Calculated properties

r2SCAN gives rhombohedral ScIn3O3 (R3, No. 146) a mean atomic volume of 16.9 Å^3/atom.